When YVOSe2 (C2/m) is calculated with PBEsol+DMFT, the largest paramagnetic-state d-shell local moment at long times is 2.197 μB and the largest equal-time local magnetic moment of any d shell is 2.497 μB. When the FeNiZn2 (1 1 0) surface (P4/mmm) (3.7 Å thick film) is calculated with PBEsol+DMFT, the largest paramagnetic-state d-shell local moment at long times is 2.232 μB and the largest equal-time local magnetic moment of any d shell is 2.518 μB. We ran PBEsol+DMFT on KCrC4H4O10 (C2/m) and found that its largest paramagnetic-state d-shell local moment at long times is 2.957 μB and its largest equal-time local magnetic moment of any d shell is 3.091 μB. When BaSrLa2CoTe2O12 (R3) is calculated with PBEsol+DMFT, the largest paramagnetic-state d-shell local moment at long times is 2.857 μB and the largest equal-time local magnetic moment of any d shell is 2.886 μB. When Mn3Fe4 (R3m) is calculated with PBEsol+DMFT (remark: not the ground state), the largest paramagnetic-state d-shell local moment at long times is 3.043 μB and the largest equal-time local magnetic moment of any d shell is 3.363 μB. We ran PBEsol+DMFT on CoPt2Cu4 (P1) and found that its largest paramagnetic-state d-shell local moment at long times is 1.434 μB, its largest equal-time local magnetic moment of any d shell is 1.785 μB and its quasi-particle mass in units of the bare band mass is 3.108. We ran PBEsol+DMFT on the Co2Pt2Ni3 (11-20) surface (R-3m) (5.2 Å thick film) and found that its largest paramagnetic-state d-shell local moment at long times is 1.740 μB and its largest equal-time local magnetic moment of any d shell is 1.937 μB. When the (010) surface of TiW3 (Immm) (6.6 Å film) is calculated with PBEsol+DMFT, the largest paramagnetic-state d-shell local moment at long times is 0.244 μB, the largest equal-time local magnetic moment of any d shell is 1.616 μB and the quasi-particle mass in units of the bare band mass is 1.074. We ran PBEsol+DMFT on the neutral Ag_i defect in La2Ni3AgSi4 (P-4m2) (calculated in a cell of 30 atoms) and found that its largest paramagnetic-state d-shell local moment at long times is 0.066 μB and its largest equal-time local magnetic moment of any d shell is 1.006 μB. We ran PBEsol+DMFT on the I_S defect (4-fold site) in BaCo2S3 (Cmcm) (1 of 12 replaced) and found that its largest paramagnetic-state d-shell local moment at long times is 1.373 μB and its largest equal-time local magnetic moment of any d shell is 1.806 μB. When La2Co2Ge2N (C2/m) is calculated with PBEsol+DMFT, the largest paramagnetic-state d-shell local moment at long times is 0.328 μB, the largest equal-time local magnetic moment of any d shell is 1.500 μB and the quasi-particle mass in units of the bare band mass is 1.386. We ran PBEsol+DMFT on the Co (0001) surface (P6/mmm) (5.6 Å thick film) and found that its largest paramagnetic-state d-shell local moment at long times is 1.441 μB, its largest equal-time local magnetic moment of any d shell is 1.831 μB and its quasi-particle mass in units of the bare band mass is 2.843. When SnNbVS6 (P3m1) is calculated with PBEsol+DMFT, the largest paramagnetic-state d-shell local moment at long times is 0.945 μB and the largest equal-time local magnetic moment of any d shell is 1.961 μB. We ran PBEsol+DMFT on the Ca3RhIn3Ge2 (10-10) surface (P-62m) (6.3 Å thick film) and found that its largest paramagnetic-state d-shell local moment at long times is 0.047 μB, its largest equal-time local magnetic moment of any d shell is 1.081 μB and its quasi-particle mass in units of the bare band mass is 1.017. When the Mn_Si defect in HfPtSi (Pnma) (1 of 8 replaced) is calculated with PBEsol+DMFT, the largest paramagnetic-state d-shell local moment at long times is 3.967 μB and the largest equal-time local magnetic moment of any d shell is 4.116 μB. When Ni4ZnO8 (R-3m) is calculated with PBEsol+DMFT (remark: not the ground state), the largest paramagnetic-state d-shell local moment at long times is 1.796 μB and the largest equal-time local magnetic moment of any d shell is 1.859 μB. When the Cl_S defect (site 1 of 2) in CsCoS2 (Immm) (1 of 16 replaced) is calculated with PBEsol+DMFT, the largest paramagnetic-state d-shell local moment at long times is 1.546 μB and the largest equal-time local magnetic moment of any d shell is 1.919 μB. We ran PBEsol+DMFT on Mn8Co10NiPd (I4/mmm) and found that its largest paramagnetic-state d-shell local moment at long times is 3.101 μB and its largest equal-time local magnetic moment of any d shell is 3.368 μB. We ran PBEsol+DMFT on Cl substituting for O (4-fold site) in RhPt2ZnO6 (Cmmm) (1 in 18) and found that its largest paramagnetic-state d-shell local moment at long times is 0.130 μB and its largest equal-time local magnetic moment of any d shell is 1.186 μB. When the TlNiGaF6 (11-20) surface (P312) (7.8 Å thick film) is calculated with PBEsol+DMFT, the largest paramagnetic-state d-shell local moment at long times is 1.936 μB and the largest equal-time local magnetic moment of any d shell is 1.952 μB. When La2CuO4 (Cmce) is calculated with PBEsol+DMFT, the largest paramagnetic-state d-shell local moment at long times is 0.793 μB and the largest equal-time local magnetic moment of any d shell is 0.919 μB. We ran PBEsol+DMFT on AuRhGeS4 (Imma) and found that its largest paramagnetic-state d-shell local moment at long times is 0.018 μB and its largest equal-time local magnetic moment of any d shell is 1.190 μB. We ran PBEsol+DMFT on TaNbFe2B2 (Amm2) and found that its largest paramagnetic-state d-shell local moment at long times is 1.792 μB and its largest equal-time local magnetic moment of any d shell is 2.327 μB. When Pd substituting for Co (site 4 of 7) in Co7NiCu4 (P3m1) (14.3% Pd) is calculated with PBEsol+DMFT, the largest paramagnetic-state d-shell local moment at long times is 1.063 μB and the largest equal-time local magnetic moment of any d shell is 1.703 μB. When the (10-10) surface of CrPdAs (P-62m) (5.6 Å film) is calculated with PBEsol+DMFT, the largest paramagnetic-state d-shell local moment at long times is 4.302 μB and the largest equal-time local magnetic moment of any d shell is 4.393 μB. We ran PBEsol+DMFT on Rb2NaRhCl6 (P-3m1) and found that its largest paramagnetic-state d-shell local moment at long times is 0.000 μB and its largest equal-time local magnetic moment of any d shell is 1.082 μB. When the Zn_Cu defect in sulvanite-type Cu3VTe4 (1 of 12 replaced) is calculated with PBEsol+DMFT, the largest paramagnetic-state d-shell local moment at long times is 0.824 μB and the largest equal-time local magnetic moment of any d shell is 2.021 μB. When the Mn2Fe3Ni2 (1 0 0) surface (C2/m) (9.9 Å thick film) is calculated with PBEsol+DMFT (remark: not the ground state), the largest paramagnetic-state d-shell local moment at long times is 2.343 μB and the largest equal-time local magnetic moment of any d shell is 2.831 μB. When KTi2F7 (Cmmm) is calculated with PBEsol+DMFT, the largest paramagnetic-state d-shell local moment at long times is 0.980 μB and the largest equal-time local magnetic moment of any d shell is 1.206 μB. When Co5Ni2 (C2/m) is calculated with PBEsol+DMFT, the largest paramagnetic-state d-shell local moment at long times is 0.951 μB, the largest equal-time local magnetic moment of any d shell is 1.661 μB and the quasi-particle mass in units of the bare band mass is 2.479. When Ru2ZnO6 (P42/mnm) is calculated with PBEsol+DMFT, the largest paramagnetic-state d-shell local moment at long times is 0.597 μB and the largest equal-time local magnetic moment of any d shell is 1.786 μB. When the Ga_Al defect in Ti2Cu3Al (P63/mmc) (1 of 6 replaced) is calculated with PBEsol+DMFT, the largest paramagnetic-state d-shell local moment at long times is 0.719 μB and the largest equal-time local magnetic moment of any d shell is 1.764 μB.